Calculated properties

single zirconium adatom at the B-type step edge, with its triangular microfacet, on copper (111)
functional: r2SCAN+rVV10
remark: the adatom is metastable, as it's lower once it enters or rearranges the surface
total-energy difference, adatom at the base of the step minus adatom on the terrace: -1.119 eV